Simulation summary

compound; space group; system; method; result
ZnCr2GeO6; R3; Sn substituting for Ge, 1 in 4; r²SCAN; "cell parameter a 5.036 angstrom; unit-cell parameter c 13.60 angstrom; average nearest-neighbor distance at the 6-coordinate dopant site 2.060 angstrom; relative change in volume per atom 1.870 %"
Ag4Zn; C2/m; -; r²SCAN; "cell parameter a 4.852 angstrom; cell length b 14.70 angstrom; unit-cell parameter c 2.912 angstrom"
SrSnO3; Cmcm; Bi substituting for Sn, 1 in 6; r²SCAN; "cell parameter a 3.227 angstrom; cell length b 10.83 angstrom; unit-cell parameter c 7.774 angstrom; average nearest-neighbor distance at the 6-coordinate dopant site 2.239 angstrom; relative change in volume per atom 2.632 %"
rhombohedral V2Ni2SrO8; R-3, no. 148; S_O defect (4-fold site), 1/32 substitution; r²SCAN; "cell parameter a 4.977 angstrom; unit-cell parameter c 22.19 angstrom; avg. dopant–NN distance 2.107 angstrom; relative change in volume per atom 3.268 %"
Cr4AuGaC2; P-6m2; -; PBEsol; "cell parameter a 2.845 angstrom; unit-cell parameter c 12.71 angstrom; density 9.293 g/cm³; ⟨dNN⟩ 2.127 angstrom; smallest interatomic separation 1.927 angstrom"
orthorhombic ZrLi2Cs2Se4; C222, no. 21; S_Se defect, 1/16 substitution; HSE06; "cell parameter a 6.387 angstrom; cell length b 14.38 angstrom; unit-cell parameter c 6.367 angstrom; average nearest-neighbor distance at the 3-coordinate dopant site 2.481 angstrom; relative change in volume per atom -0.555 %"
tetragonal AlYN2; P-4m2, no. 115; Ge_Al defect, 1/8 substitution; r²SCAN; "cell parameter a 3.400 angstrom; unit-cell parameter c 4.871 angstrom; average nearest-neighbor distance at the 4-coordinate dopant site 1.934 angstrom; relative change in volume per atom 0.527 %"
Nb5Ir4Rh; P4/mmm; Pd substituting for Rh, 1 in 4; r²SCAN; "cell parameter a 2.858 angstrom; unit-cell parameter c 19.36 angstrom; average nearest-neighbor distance at the 12-coordinate dopant site 2.833 angstrom; relative change in volume per atom 0.153 %"
tetragonal Ti4HfN5; I4/mmm, no. 139; -; r²SCAN; "cell parameter a 3.045 angstrom; unit-cell parameter c 21.56 angstrom; density 7.309 g/cm³; ⟨dNN⟩ 2.100 angstrom; smallest interatomic separation 2.065 angstrom"
zinc-blende BeS; F-43m; Bi substituting for Be, 1 in 16; r²SCAN; "cell parameter a 4.976 angstrom; average nearest-neighbor distance at the 4-coordinate dopant site 2.651 angstrom; relative change in volume per atom 6.485 %"
Y2Ag2Sn; P4/mbm; -; r²SCAN; "cell parameter a 7.796 angstrom; unit-cell parameter c 3.904 angstrom; density 7.170 g/cm³; ⟨dNN⟩ 2.911 angstrom; smallest interatomic separation 2.773 angstrom"
tetragonal GaZn2AuBa; I4mm, no. 107; Ca_Ba defect, 1/5 substitution; PBEsol; "cell parameter a 4.500 angstrom; unit-cell parameter c 10.40 angstrom; average nearest-neighbor distance at the 18-coordinate dopant site 3.468 angstrom; relative change in volume per atom -2.070 %"
Cu2CdSiS2Se2; C2; Cl substituting for S, 1 in 8; r²SCAN; "cell parameter a 11.92 angstrom; cell length b 5.675 angstrom; unit-cell parameter c 5.655 angstrom; average nearest-neighbor distance at the 4-coordinate dopant site 2.961 angstrom; relative change in volume per atom 2.894 %"
Mg2Pd5Au5; C2/m; -; r²SCAN; "cell parameter a 12.01 angstrom; cell length b 4.035 angstrom; unit-cell parameter c 8.896 angstrom"
orthorhombic Cr2TaZrO8; Cmmm, no. 65; S_O defect (next to 2 Cr and 1 Ta), 1/16 substitution; r²SCAN; "cell parameter a 6.527 angstrom; cell length b 6.798 angstrom; unit-cell parameter c 6.217 angstrom; average nearest-neighbor distance at the 3-coordinate dopant site 2.298 angstrom; relative change in volume per atom 4.691 %"
rhombohedral SnMn2ZnO6; R3, no. 146; Se_O defect (3-fold site), 1/24 substitution; r²SCAN; "cell parameter a 5.254 angstrom; unit-cell parameter c 14.35 angstrom; average nearest-neighbor distance at the 3-coordinate dopant site 2.393 angstrom; relative change in volume per atom 5.116 %"